{"formula": "wurtzite AlN", "case": "Ga_Al–C_N pair, charge +1, spin 1, about C1 symmetry, nucleus: Al with 3 N at 1.85 Å and 1 C at 2.15 Å, 2.15 Å from the atom with the most spin", "xc": "HSE06", "remark": "the isotropic part lacks core polarization", "principal ²⁷Al hyperfine value (smallest in size) [MHz]": 2.65, "principal ²⁷Al hyperfine value (middle in size) [MHz]": -20.0, "principal ²⁷Al hyperfine value (largest in size) [MHz]": -20.0}
{"formula": "Mo_3/m-WO3(001) (clean surface)", "case": "putative global minimum, unreacted with the surface", "xc": "rev-vdW-DF2", "remark": "the same calculation in r2SCAN+rVV10 missed its lab check; may include a change of the surface itself; an atom lies within the surface; rests on an intact structure that is metastable against reacting with the surface; a cluster reacted with the surface in this method", "energy per atom relative to the bulk metal [eV]": 1.70, "binding energy per atom against free atoms (positive if bound) [eV]": 5.06}
{"formula": "Ti", "sg": "P63/mmc", "case": "interstitial P (P_i) diffusion, highest TS for 3D diffusion, P coordination: 6 Ti, off-lattice host Ti", "xc": "r²SCAN", "vibrational energy ħω of P in the fixed host (lower of two modes across the path) [meV]": 36, "vibrational energy ħω of P in the fixed host (higher of two modes across the path) [meV]": 57}
{"formula": "Ca/Hf co-substituted AlN in the layered hexagonal phase, kept flat, with cation-site fractions of 16.7% and 16.7%, respectively", "case": "Al32Ca8Hf8N48 SQS supercell, one configuration, coherent with wurtzite (0001) at +2% biaxial strain", "xc": "r2SCAN+rVV10", "effective coordination number of Al": 3.7, "mean bond length of Al [Å]": 1.902, "effective coordination number of Ca": 4.7, "mean bond length of Ca [Å]": 2.230, "effective coordination number of Hf": 4.4, "mean bond length of Hf [Å]": 2.067}
{"formula": "α-cristobalite SiO2(101) with 4.9 single silanols per nm²", "case": "band of the torsion of OH bonded to Si (one mode per cell) at the reacting site before the step O-HfCl3* + MeOH → O-HfCl2(OMe)* + HCl (earlier: HfCl4 binds at O-H and loses Cl as HCl), 1.6 nm² cell", "xc": "PBEsol", "remark": "not checked against measurements", "infrared intensity (per cell, field normal to the surface) [km/mol]": 4.6}
{"formula": "bixbyite Y2O3", "case": "Al_Y–Al_Y pair, charge +1, spin 1/2, on the Y site with 6 O at a mean 2.28 Å and the Y site with 6 O at a mean 2.28 Å, about C1 symmetry, nucleus: Y with 6 O at 2.24 to 2.34 Å, 3.83 Å from the atom with the most spin", "xc": "PBEsol on HSE06 geometries", "remark": "a lower, rearranged state exists", "net spin on the atom (in its Voronoi cell) [electrons]": -0.001}
{"formula": "hydrogenated amorphous silicon-carbon alloy (a-SiC:H) with 42 at.% H (model composition Si40C44H60)", "case": "reaction Si-C + HCl → Si-Cl + H-C of one molecule with one Si-C bond, one Si–C bond (1.9 Å, chosen for a low saddle-point energy), Si under attack 4-fold coordinated by C, leaving C 4-fold by Si at 84°, 104° and 136° to the bond", "xc": "r2SCAN on r2SCAN+rVV10 geometries", "remark": "the same calculation in r2SCAN+rVV10 missed its lab check on reaction energies; the glass is a bond-switching model", "reaction energy (from the free gas and the empty glass, negative if favourable) [eV]": 0.28}
{"formula": "gaseous MnCp2", "case": "name: bis(cyclopentadienyl)manganese", "xc": "binary-encounter-Bethe (BEB) theory on Hartree-Fock orbitals with an ωB97M-V threshold", "remark": "not checked against measurements; its ionization threshold is unsure; a ground state's spin is unsure", "electron-impact ionization rate coefficient (Maxwellian electrons, kT = 2 eV) [m³/s]": 1.1e-15, "electron-impact ionization rate coefficient (Maxwellian electrons, kT = 3 eV) [m³/s]": 6.8e-15, "electron-impact ionization rate coefficient (Maxwellian electrons, kT = 5 eV) [m³/s]": 3.7e-14, "electron-impact ionization rate coefficient (Maxwellian electrons, kT = 10 eV) [m³/s]": 1.7e-13}
{"formula": "GaAl7N8", "sg": "Cm", "case": "point defect Gd_Ga, alloy with ordered site occupancies", "xc": "HSE06", "highest stable charge [e]": 1, "lowest stable charge [e]": 0.00}
{"formula": "amorphous In-Zn oxide (In:Zn = 1:1)", "case": "O atom (bonded to 4 In; 3.00 Å from the defect) at interstitial H (charge +1; as a hydroxyl; nearest metals In at 2.6 Å, Zn at 2.6 Å, In at 2.6 Å, In at 2.7 Å and In at 3.2 Å)", "xc": "LAK on r2SCAN geometries", "remark": "such values missed their lab check; a learned potential made the glass", "quadrupole coupling C_Q of ¹⁷O [MHz]": 1.34}
{"formula": "zinc-blende ZnS", "sg": "F-43m", "case": "point defect H_i, charge -1, C2v symmetry, atom: the defect's H, with 2 Zn as neighbours", "xc": "r²SCAN", "on-site force constant (stiffest axis, with all other atoms held) [eV/Å²]": 6.03, "on-site force constant (middle axis, with all other atoms held) [eV/Å²]": 4.27, "on-site force constant (softest axis, with all other atoms held) [eV/Å²]": 2.47, "harmonic zero-point energy with H less that with D [meV]": 57}
{"formula": "nitrogen substituting for oxygen near the interface of amorphous HfO2 on amorphous In3GaZn2O8", "case": "2.6 Å from interface 1 on the amorphous In3GaZn2O8 side", "xc": "HISS", "remark": "one site in one model; a metastable level in HSE06; includes a wider rearrangement of the stack; the same calculation in HSE06 missed its lab check", "transition level above valence band of amorphous In3GaZn2O8 (+2/+1) [eV]": 1.99}
{"formula": "N on O's site near the interface of amorphous HfO2 on amorphous InGaZn4O7", "case": "4.0 Å into the amorphous InGaZn4O7 from interface 2, at a site bonded to 1 Ga + 2 Zn", "xc": "HSE06", "remark": "one site in one model; the glass itself may hold the carrier; includes a wider rearrangement of the stack; not converged with the cell's size; an unsure charge correction; this method missed its lab check", "transition level above valence band of amorphous InGaZn4O7 (+5/+2) [eV]": 1.74, "transition level below conduction band of amorphous InGaZn4O7 (+5/+2) [eV]": 0.73, "transition level above valence band of amorphous HfO2 (+5/+2) [eV]": 1.77, "transition level below conduction band of amorphous HfO2 (+5/+2) [eV]": 3.78}
{"formula": "interstitial hydrogen close to the interface between pseudomorphic Al0.5Ga0.5N and GaN(0001)", "case": "2.6 Å into the Al0.5Ga0.5N from interface 2, the N face, (000-1), of GaN against Al0.5Ga0.5N, bonded to 1 Ga + 1 N at charge +1, bonded to 1 Al + 2 Ga at charge -1", "xc": "HSE06", "remark": "one site in one model; one charge is only metastable; this method missed its lab check; includes rebonding", "vertical level above valence band of GaN (charge 0 to +1) [eV]": -0.26, "relaxation energy after the vertical transition (charge 0 to +1) [eV]": 3.84, "mass-weighted displacement ΔQ between the charge states (+1/0) [amu^½ Å]": 6.9}
{"formula": "amorphous Hf2Si2O5N2", "case": "reaction Si-O + HBr → Si-Br + H-O of one molecule with one Si-O bond, at one 1.64 Å bond picked for a low transition state, with the attacked Si bonded to 4 O, and the leaving O to 2 Si at an angle of 135° to the bond", "xc": "PBE0-D3(BJ) on r2SCAN+rVV10 geometries", "remark": "the same calculation in r2SCAN+rVV10 missed its lab check on reaction energies; a learned potential made the glass; other bonds change too; the search is unsure in glasses with a metal; the molecule splits at another bond first", "reaction energy (from the free gas and the empty glass, negative if favourable) [eV]": 0.89}
{"formula": "TaN", "sg": "P-62m", "case": "interstitial C (C_i) diffusion, ground state C_N with the N atom pushed out, slow direction lying in (001)", "xc": "RPBE + harmonic transition-state theory on rescaled r2SCAN geometries and vibrations", "remark": "not checked against measurements; the lowest interstitial has a host atom off its site, which may take a high barrier to reach; in the undisturbed crystal it would dissolve less, bind to vacancies much more strongly and perhaps move faster; one saddle of the network is mostly a move of host atoms, with an assumed prefactor; a lower path may have been missed; most of the impurity would be trapped at vacancies, so a measured diffusivity would be lower; reaching this path from the most stable site may cost more", "log10 of the diffusivity in m²/s (100 °C)": -69.2, "log10 of the diffusivity in m²/s (400 °C)": -41.1, "log10 of the diffusivity in m²/s (800 °C)": -28.1, "activation energy of diffusion (Arrhenius slope at 400 °C) [eV]": 4.67, "log10 of the diffusion prefactor D0 in m²/s (400 °C)": -6.2}
{"formula": "clean diamond(001)-(2×1) surface", "case": "neutral Si atom on C's site, in-plane supercell area 1.01 nm²", "xc": "r2SCAN+rVV10", "mean length of the Si atom's bonds to the host (in the second atomic layer) [Å]": 1.79, "mean length of the Si atom's bonds to the host (in the fourth atomic layer (between the dimer rows)) [Å]": 1.76, "mean length of the Si atom's bonds to the host (in the sixth atomic layer) [Å]": 1.72, "mean length of the Si atom's bonds to the host (in the ninth atomic layer) [Å]": 1.72}
{"formula": "amorphous In-Ga-Zn oxide (In:Ga:Zn = 1:3:6)", "case": "O atom (bonded to 1 Ga and 3 Zn; 3.63 Å from the defect) at interstitial H (charge -1; as H on metal; nearest metals Zn at 1.6 Å, Zn at 1.7 Å, Zn at 2.9 Å, Zn at 3.1 Å and Zn at 3.2 Å)", "xc": "r²SCAN", "remark": "such values missed their lab check; a learned potential made the glass; usually not the lowest form at this charge; includes a lasting rearrangement of the glass; the sign means little, as η is near 1", "quadrupole coupling C_Q of ¹⁷O [MHz]": -3.78, "field-gradient asymmetry η": 0.95}
{"formula": "clean wurtzite ZnO(10-10) slab", "case": "ordered monolayer of the sulfonic acid C10H5F17O3S (R-SO3H → RSO3* + H*, R = 1H,1H,2H,2H-perfluorodecyl, H* on a surface anion)", "xc": "rev-vdW-DF2", "remark": "not checked against measurements; a small difference, which magnifies errors", "reaction energy per added molecule (on going from 1.99 to 2.39 per nm², negative if favourable) [eV]": -3.0, "reaction energy per added molecule (on going from 2.39 to 2.98 per nm², negative if favourable) [eV]": -3.9}
{"formula": "tetragonal (P42/nmc) HfO2 with Lu on 6.25% of the cation sites and compensating vacancies on 1.56% of the O sites", "case": "clamped to the polar phase's (111) plane at +2% biaxial strain, in its own lowest orientation, one quasi-random Hf30Lu2O63 cell", "xc": "PBEsol", "remark": "not checked against measurements; the tetragonal cell is distorted, and is tetragonal only on average", "mean optical permittivity": 5.04}
{"formula": "oxidative attack of H2O2 together with HF on the Si–Si bond of the silicon model cluster SiH(SiH3)F-SiH3 in water", "case": "nonconcerted oxidation, 3 additional explicit H₂O, 1 M preformed etchant complex", "xc": "ωB97M-V/C-PCM//B3LYP-D4", "remark": "this method missed its lab check; in ωB97M-V/SMD it lies below a neighboring minimum, so is no barrier from that side", "Gibbs energy of the first transition state relative to the separated reactants (Si-O forms and H transfer, 25 °C) [kJ/mol]": 48.5}
{"formula": "elementary step Si3H8* → SiH3SiHSiH3* + H* on NiSi(111) (Ni/Si termination, Cl precoverage 6.9 nm⁻²)", "case": "slab cell with a surface area of 1.16 nm²", "xc": "harmonic transition-state theory on rev-vdW-DF2", "remark": "this method missed its lab check on clean surfaces' barriers; the layer rearranges into a higher form than its reference, and a lower one may exist; no saddle was found on the path", "log10 of the backward rate constant in s⁻¹ (300 °C, per site at unit coverages)": 5.5}
{"formula": "[Ga(C8H4O4)(H2O)4]+ in aqueous media", "case": "octahedral, singlet, ligand bound by 2 carboxyl O; ligand, in any protonation state: phthalate", "xc": "ωB97M-V/SMD//B3LYP-D4 with 12 explicit outer waters", "total intrinsic atomic orbital charge on the outer waters [e]": 0.43}
{"formula": "wurtzite GaN", "sg": "P63mc", "case": "F on N's site next to Mn on Ga's site, charge +1, Cs symmetry, atom: the defect's F, with 3 Ga and 1 Mn as neighbours", "xc": "r²SCAN", "on-site force constant (stiffest axis, with all other atoms held) [eV/Å²]": 4.78, "on-site force constant (middle axis, with all other atoms held) [eV/Å²]": 4.53, "on-site force constant (softest axis, with all other atoms held) [eV/Å²]": 3.94}
{"formula": "indium gallium oxide (amorphous, 1 In per 5 Ga)", "case": "O atom (bonded to 3 Ga; 3.73 Å from the defect) at an O vacancy holding one H (charge +1; as H on metal; the missing O was bonded to 1 In and 2 Ga; nearest metals Ga at 1.9 Å, Ga at 2.1 Å, In at 2.2 Å, Ga at 3.6 Å and Ga at 3.6 Å)", "xc": "HSE06 on r2SCAN geometries", "remark": "such values missed their lab check; a learned potential made the glass", "quadrupole coupling C_Q of ¹⁷O [MHz]": 5.52}
{"formula": "beta-Ga2O3", "sg": "C2/m", "case": "Fe_Ga–Al_Ga pair, charge +1, spin 2, on the Ga site with 6 O at a mean 2.00 Å and the Ga site with 6 O at a mean 2.00 Å, about C1 symmetry, nucleus: Ga with 4 O at 1.82 to 1.90 Å, 3.29 Å from the atom with the most spin", "xc": "HSE06", "remark": "the ground state is unsure; the isotropic part lacks core polarization", "isotropic ⁶⁹Ga hyperfine coupling a [MHz]": 7.82, "axial ⁶⁹Ga hyperfine coupling b (A∥ = a + 2b) [MHz]": 0.83}
{"formula": "bare bixbyite In2O3(111)", "case": "surface In atom (bonded to 5 O, and to N of the adsorbate; 0.9 Å below the adsorbate-free surface's top heavy atom; one of 2 alike) beside intact adsorbed Hf(NEtMe)4, coverage 0.56 per nm²", "xc": "r2SCAN ΔSCF on r2SCAN+rVV10 geometries", "remark": "its lab check passed, but had no case like this; its calibration, in a metal, may not carry over", "core-level In 3d5/2 binding energy (from the vacuum level of the adsorbate-free surface, calibrated to one measured line) [eV]": 449.46}
{"formula": "reaction 5 MoOCl4(g) + 26 SiH2I2(g) → Mo5Si3(s) + 5 SiCl4(g) + 13 SiI4(g) + 5 SiO(g) + 26 H2(g)", "xc": "ωB97M-V with measured sublimation enthalpies and rev-vdW-DF2's formation energy of the solid", "remark": "this method missed its lab check", "reaction enthalpy at 298 K [eV]": -18.77}
{"formula": "bimolecular gas-phase exchange ReCl5 + Al(CH3)3 → Re(CH3)Cl4 + Al(CH3)2Cl", "xc": "transition-state theory with Eckart tunneling on ωB97M-V//ωB97X-D3(BJ)", "remark": "not checked against measurements; in ωB97M-V at 300 °C it's limited by collisions, so only an upper bound; a far lower saddle may exist; overstated, as the saddle lies below the reactants; a second search found a slower path, over a saddle; strong spin-orbit coupling is left out", "log10 of the rate constant in cm³ molecule⁻¹ s⁻¹ (100 °C, high-pressure limit)": -9.5, "log10 of the rate constant in cm³ molecule⁻¹ s⁻¹ (200 °C, high-pressure limit)": -9.5, "log10 of the rate constant in cm³ molecule⁻¹ s⁻¹ (300 °C, high-pressure limit)": -9.5, "log10 of the rate constant in cm³ molecule⁻¹ s⁻¹ (400 °C, high-pressure limit)": -9.8}
{"formula": "vitreous La2Si2O7", "case": "reaction Si-O + HF → Si-F + H-O of one molecule with one Si-O bond, single site chosen for a low-energy product: bond length 1.64 Å, Si under attack bound to 4 O, departing O bound to 1 Si and 2 La with angles of 96° and 108° to that bond", "xc": "r2SCAN+rVV10", "remark": "barely checked against measurements; a learned potential made the glass; other bonds change too; probably about 0.2 eV too low, to judge by coupled cluster on molecules; the search is unsure in glasses with a metal; the highest of 2 saddles; a higher saddle may lie on the way", "transition-state energy (relative to the free gas and the empty glass) [eV]": 0.21}
{"formula": "β-Si3N4(0001) surface with 6.0 OH groups and 6.0 NH groups per nm²", "case": "etch step (*N)SiF3 + HF(g) → *NH + SiF4(g) (HF breaking the last Si-N back bond, with a neighbouring group of the surface as the proton's relay; once the site has reacted with 2 HF), A_cell = 1.50 nm²", "xc": "transition-state theory on HSE06-D3(BJ)//r2SCAN+rVV10 with a ωB97M-V cluster correction", "remark": "r2SCAN+rVV10 missed its lab check on barriers; a lower path may exist; the surface is metastable, as it has a lower form", "log10 of the rate of crossing the barrier in s⁻¹ (from the gas at 1 Torr, per free site, 25 °C)": -24.2, "log10 of the rate of crossing the barrier in s⁻¹ (from the gas at 1 Torr, per free site, 250 °C)": -12.9, "log10 of the rate of crossing the barrier in s⁻¹ (from the gas at 1 Torr, per free site, 600 °C)": -6.9, "log10 of the rate constant of crossing the barrier in s⁻¹ (from the adsorbed state, 25 °C)": -22.9, "log10 of the rate constant of crossing the barrier in s⁻¹ (from the adsorbed state, 250 °C)": -7.9, "log10 of the rate constant of crossing the barrier in s⁻¹ (from the adsorbed state, 600 °C)": 0.1}
{"formula": "clean Ir(111) surface", "case": "surface Ir atom (bonded to 9 Ir, and to 2 C of the adsorbate; 0.1 Å above the adsorbate-free surface's top heavy atom) beside intact adsorbed RuCp2, adsorbate coverage of 0.98 per nm²", "xc": "r2SCAN on r2SCAN+rVV10 geometries", "remark": "partly dissociated, with a bond stretched by over 18%; at best metastable, as a reacted form is lower", "Bader charge of Ir (ground state) [e]": 0.05, "Bader charge of Ir (with the core hole, counting its charge) [e]": -0.11}